Formula  Space group  Method  Remark  Formation energy [eV per atom]
Y$_3$MnAl$_3$Si$_2$ (yttrium manganese aluminum silicide)  P$\bar{6}$2m  MACE-MPA-0 (machine-learned potential)  not the ground state  -0.62
Ca-Pt-Cd compound Ca$_2$Pt$_2$Cd  Immm  r²SCAN  -  -0.89
Zr4Ti2NbN7  R-3m  optB86b-vdW  doubtful: it includes the strain energy of another functional's geometry  -1.84
TaWMo2  P4/mmm  PBEsol  -  -0.14